Calculated properties

optB88-vdW//r2SCAN+rVV10 run on amorphous Al2O3 with 7.2 OH per nm², reaction O-[C4H12NSi]* + HfCl4 → O-HfCl3* + [C4H12NSi]Cl at a full inhibitor layer of bis(dimethylamino)dimethylsilane (bound by SiMe2(NMe2)2 + H* → SiC4H12N* + C2H7N; 1.8 per nm²), less one molecule per cell,, 1.11 nm² cell (remark: not checked against measurements; an unconfirmed saddle; one patch of a glass that a learned potential made; the slab has a lower form) finished: transition-state energy (relative to the separated reactants) = -0.08 eV, activation barrier (from the adsorbed state) = 2.42 eV
HSE06 hybrid DFT run on one N atom replacing one O atom in amorphous In-Ga-Zn oxide (In:Ga:Zn atomic ratio 1:1:2), at an O site with original bond lengths of 1.92 and 1.95 Å (Zn–O) and 2.11 Å (In–O) (remark: a learned potential made the glass; not checked against measurements, and a related check on crystals missed; one site in one model; includes a lasting rearrangement of the glass) finished: transition level above valence band (+1/-1) = 2.01 eV
transition-state theory on CCSD(T)//PBE0-D3(BJ) with Lindemann falloff run on the gas-phase reaction SiCl3N(C(CH3)(NCH3))(CH3) → CH3NC(CH3)NCH2 + SiHCl3 (remark: the same calculation in ωB97M-V missed its lab check on main-group rates) finished: log10 of the rate constant in s⁻¹ (300 °C, in 100 Pa of N2) = -11.0
RPBE ΔSCF on r2SCAN+rVV10 geometries run on gaseous trimethylsilane (SiHMe3), Si atom (bonded to H and 3 C), isolated gas-phase molecule finished: core-level Si 2p3/2 binding energy (from the vacuum level, calibrated to one measured line) = 105.92 eV, core-level Si 2p3/2 binding-energy shift (relative to Si bonded to 4 H in gaseous SiH4) = -1.18 eV
RPA@PBEsol//r2SCAN+rVV10 run on TiCl4 adsorbed on hydroxylated anatase TiO2(001), with 4.7 terminal OH per nm², coverage 0.78 per nm², intact (remark: not checked against measurements; the real surface's reconstruction is left out; a bond of the surface opens) finished: adsorption energy (negative if bound) = -1.57 eV
HSE06 on r2SCAN geometries run on amorphous InGaZnO4 of low density (4.75 g/cm³), O atom (bonded to 1 In, 1 Ga and 1 Zn; to 2 In, 1 Ga and 1 Zn without the defect; 2.85 Å from the defect) at an O vacancy (charge +2; the missing O was bonded to 1 In, 1 Ga and 2 Zn; nearest metals Zn at 2.0 Å, Ga at 2.1 Å, Zn at 2.1 Å, In at 2.9 Å and Zn at 3.1 Å) (remark: such values missed their lab check; a learned potential made the glass) finished: quadrupole coupling C_Q of ¹⁷O = 5.01 MHz
LAK on r2SCAN geometries run on amorphous In-Ga-Zn-O (In:Ga:Zn = 1:1:4), O atom (bonded to 1 Ga and 2 Zn; 3.63 Å from the defect) at an O vacancy (charge +2; the missing O was bonded to 1 In and 3 Zn; nearest metals In at 2.0 Å, Zn at 2.4 Å, Zn at 2.4 Å, Zn at 2.5 Å and Zn at 3.1 Å) (remark: such values missed their lab check; a learned potential made the glass) finished: quadrupole coupling C_Q of ¹⁷O = 4.32 MHz
PBEsol on r2SCAN+rVV10 geometries run on vacuum-separated HfO2 (111) slab containing 5 cation planes and constructed from the non-centrosymmetric orthorhombic structure (space group Pca2_1), spontaneous polarization along c, positive termination takes up 1 NH2⁻ and negative termination 1 H⁺, both per 45 Å² (remark: not checked against measurements; sensitive to the arrangement of H) finished: vacuum level at the polarization's positive face minus that at its negative face = 0.12 eV
LAK on r2SCAN geometries run on amorphous In-Ga-Zn oxide (In:Ga:Zn = 2:2:1), O atom (bonded to 1 In and 2 Ga at 1.84 to 2.12 Å) (the higher in coupling of 2 such), defect-free, quenched sample 4 (remark: such values missed their lab check; a learned potential made the glass) finished: quadrupole coupling C_Q of ¹⁷O = 5.69 MHz
DD-r2SCAN run on beta-Si3N4 [P6_3/m], N vacancy, N sublattice position coordinated by 3 Si atoms, mean separation 1.73 Å, total spin magnetization 0 μB (charge state +3), 1 μB (charge state +2) (remark: one charge is never the lowest (negative U)) finished: transition level above valence band (+3/+2) = 1.57 eV, transition level below conduction band (+3/+2) = 5.38 eV
r2SCAN ΔSCF on r2SCAN+rVV10 geometries run on pristine AlN(10-10), F atom (bonded to Al of the surface) of reacted SiF4 (split into F3Si (on Al and N) and F (on Al)), adsorption density 1.08 nm⁻² (remark: not checked against measurements; other products may be lower) finished: core-level F 1s binding-energy shift (relative to F bonded to Si in gaseous SiF4) = -4.58 eV, initial-state part of the F 1s shift (relative to F bonded to Si in gaseous SiF4) = -2.37 eV, final-state (screening) part of the F 1s shift (relative to F bonded to Si in gaseous SiF4) = -2.21 eV
rev-vdW-DF2//r2SCAN+rVV10 run on α-AlF3 (11-20), reaction Al* + 3 F* + H(Me2amd)(g) → Al vacancy + AlF2(Me2amd)(g) + HF(g) (Me2amd = N,N'-dimethylacetamidinate) at a top Al atom (originally bonded to 5 F), cell area 1.39 nm² (remark: r2SCAN+rVV10 missed its lab check on which materials etch) finished: overall reaction energy per atom removed = 3.16 eV